Computed values

At the r2SCAN+U+rVV10 level, Mo3SCl7 in P3m1 shows an opposite-spin valence band edge below the VBM of 0.39 eV and an E_CBM(opposite spin) − E_CBM of 0.02 eV. At the r2SCAN+U level, In2PuCl6 (indium plutonium chloride) in P21/c shows an opposite-spin valence band edge below the VBM of 0.02 eV and an E_CBM(opposite spin) − E_CBM of 1.13 eV. At the r2SCAN+U level, YCrTiO6 in Cc shows an opposite-spin valence band edge below the VBM of 0.71 eV and an E_CBM(opposite spin) − E_CBM of 1.05 eV. At the r2SCAN+rVV10 level, C14H16CuN6S2 in Cmc21 shows an opposite-spin valence band edge below the VBM of 0.07 eV and an E_CBM(opposite spin) − E_CBM of 1.84 eV.